Calculated properties

crystal & symmetry & method & remark & result \\
\hline
Cd3Zn3Se5Te & P3m1 & r2SCAN & - & hole mass (harmonic mean over directions) 0.313 m_e \\
BeMg$_2$CdTe$_4$ & P$\bar{4}$2m & PBEsol & - & hole mass (harmonic mean over directions) 0.349 m_e; shear modulus (Hill average) 16.21 GPa; Young's modulus (Hill average) 43.12 GPa; highest zone-centre vibration of the computed cell 412.9 cm⁻¹; energy of mixing from BeCd3Te4 and BeMg3Te4 in the P-43m structure -0.232 meV/atom; Poisson's ratio (Hill average) 0.330 \\
SiGeS$_4$ & P2$_1$ & LDA & - & hole mass (harmonic mean over directions) 1.271 m_e; shear modulus (Hill average) 10.50 GPa; Young's modulus (Hill average) 27.05 GPa; highest zone-centre vibration of the computed cell 571.5 cm⁻¹; Poisson's ratio (Hill average) 0.288 \\
CsRbSF$_6$ & P3m1 & HSE06 & doubtful & hole mass (harmonic mean over directions) 3.140 m_e \\
ScNbO$_4$ & Pnc2 & BLYP+U & doubtful & hole mass (harmonic mean over directions) 2.820 m_e \\
SrCaSn$_3$O$_8$ & Cm & mBEEF & - & hole mass (harmonic mean over directions) 6.072 m_e \\
LuTaSe$_4$ & P2/c & PBEsol & - & hole mass (harmonic mean over directions) 0.256 m_e; shear modulus (Hill average) 18.40 GPa; Young's modulus (Hill average) 50.68 GPa; Poisson's ratio (Hill average) 0.377; longitudinal speed of sound in a polycrystal 3.443 km/s \\
Pb5SnTe6 & C2/m & PBEsol & - & hole mass (harmonic mean over directions) 0.092 m_e; shear modulus (Hill average) 27.84 GPa; Young's modulus (Hill average) 69.23 GPa; Poisson's ratio (Hill average) 0.243; longitudinal speed of sound in a polycrystal 3.195 km/s \\
KBiW$_2$O$_8$ & I$\bar{4}$ & TASK & - & hole mass (harmonic mean over directions) 2.095 m_e \\
CuInSiS$_4$ & I$\bar{4}$ & r2SCAN & doubtful: two programs disagree under PBEsol & hole mass (harmonic mean over directions) 1.254 m_e \\
AgSnP & R3m & mBJ & - & hole mass (harmonic mean over directions) 0.429 m_e \\
Ca$_3$SnGe$_2$Te$_6$ & P1 & optB88-vdW & doubtful & hole mass (harmonic mean over directions) 0.221 m_e \\
Zn$_2$SiO$_4$ & Cmmm & r2SCAN & doubtful & hole mass (harmonic mean over directions) 1.187 m_e \\
SrSbAs$_2$ & C2/m & HISS & doubtful & hole mass (harmonic mean over directions) 0.790 m_e \\
Lu3GaInN5 & Imm2 & PBEsol & - & hole mass (harmonic mean over directions) 0.378 m_e \\
In$_2$Ga$_2$Al$_3$N$_7$ & R3m & PBEsol & - & hole mass (harmonic mean over directions) 0.543 m_e; shear modulus (Hill average) 85.36 GPa; Young's modulus (Hill average) 219.8 GPa; elastic constant C11 305.6 GPa; elastic constant C12 106.8 GPa \\
K$_3$LuTa$_2$O$_8$ & P$\bar{3}$m1 & r2SCAN & doubtful & hole mass (harmonic mean over directions) 4.023 m_e \\
Mg$_6$TeS$_5$ & Pm & vdW-DF-cx & - & hole mass (harmonic mean over directions) 0.615 m_e; energy of mixing from MgS and MgTe in the R3m structure 30.75 meV/atom \\
Pb2MgS3 & P-3m1 & LDA & - & hole mass (harmonic mean over directions) 0.230 m_e \\
In$_2$GaBP$_3$Sb & Amm2 & r2SCAN & - & hole mass (harmonic mean over directions) 0.181 m_e; highest zone-centre vibration of the computed cell 573.6 cm⁻¹; energy of mixing from In3BP3Sb and Ga3BP3Sb in the Amm2 structure 33.84 meV/atom \\
K3RbLi2Bi2 & Pm & r2SCAN & - & hole mass (harmonic mean over directions) 1.766 m_e; highest zone-centre vibration of the computed cell 422.2 cm⁻¹; energy of mixing from Rb2LiBi and K2LiBi in the Cmcm structure 2.504 meV/atom \\
CaSb$_2$S$_4$ & R$\bar{3}$m & r2SCAN+D3(BJ) & - & hole mass (harmonic mean over directions) 1.258 m_e \\
KSrP & F-43m & TASK & doubtful & hole mass (harmonic mean over directions) 1.859 m_e \\
TlLiCu2Br4 & I222 & PBEsol & - & hole mass (harmonic mean over directions) 1.159 m_e; shear modulus (Hill average) 5.93 GPa; Young's modulus (Hill average) 15.77 GPa; Poisson's ratio (Hill average) 0.329; longitudinal speed of sound in a polycrystal 2.131 km/s \\
InAl4NAs4 & Imm2 & r2SCAN & - & hole mass (harmonic mean over directions) 0.257 m_e \\
AlNbO4 & Cmmm & r2SCAN+D3(BJ) & - & hole mass (harmonic mean over directions) 1.633 m_e \\
FrScSe$_2$ & R$\bar{3}$m & MS0 & - & hole mass (harmonic mean over directions) 0.481 m_e \\
BaSrSbCl & R3m & TASK & - & hole mass (harmonic mean over directions) 0.865 m_e \\
Rb$_2$LaAgI$_6$ & P$\bar{3}$m1 & r2SCAN & - & hole mass (harmonic mean over directions) 1.230 m_e \\
BaWS$_4$ & I4$_1$/a & r2SCAN & - & hole mass (harmonic mean over directions) 1.412 m_e \\
BeZn2CdS4 & P-42m & PBEsol & - & hole mass (harmonic mean over directions) 0.408 m_e; shear modulus (Hill average) 32.88 GPa; Young's modulus (Hill average) 86.43 GPa; highest zone-centre vibration of the computed cell 490.9 cm⁻¹; energy of mixing from BeCd3S4 and BeZn3S4 in the P-43m structure 16.76 meV/atom; Poisson's ratio (Hill average) 0.314 \\
YMoN$_3$ & Pmc2$_1$ & r2SCAN & - & hole mass (harmonic mean over directions) 1.138 m_e \\